CuMnAs(001)/SrTiO<sub>3</sub>(100) interface; r²SCAN+rVV10 (remark: this method failed a lab check: work of separation); work of separation per unit area 2.26 J/m^2
Im-3m Cr(110) on F-43m SiC(110); r²SCAN+rVV10 (remark: this method failed a lab check: work of separation); work of separation per unit area 4.58 J/m^2
Si(110)/Y<sub>6</sub>WO<sub>12</sub>(01-12) interface, coincidence cell 2; r²SCAN+rVV10; work of separation per unit area 1.75 J/m^2; shortest distance across the interface 1.70 Å; interface dipole potential step ΔV 2.80 eV
ZnTe(110)/cubic CdS(110) interface; r²SCAN+rVV10; work of separation per unit area 1.06 J/m^2; shortest distance across the interface 2.32 Å; interface dipole potential step ΔV -0.0653 eV
Fm-3m KF(100) on F-43m GaP(110); r²SCAN+rVV10; work of separation per unit area 0.378 J/m^2; shortest distance across the interface 1.95 Å; interface dipole potential step ΔV -3.08 eV
P63/mmc Er(10-11) on R-3m CdCl2(0001); r²SCAN+rVV10 (remark: this method failed a lab check: work of separation); work of separation per unit area 1.66 J/m^2
BaCl<sub>2</sub>(001)/AcBr<sub>3</sub>(10-10) interface; r²SCAN+rVV10; work of separation per unit area 0.409 J/m^2; shortest distance across the interface 3.21 Å; interface dipole potential step ΔV -0.837 eV
rhombohedral LaAlO<sub>3</sub>(10-14)/PbTi<sub>3</sub>O<sub>7</sub>(100) interface; r²SCAN+rVV10; work of separation per unit area 1.35 J/m^2; shortest distance across the interface 1.87 Å; interface dipole potential step ΔV 0.959 eV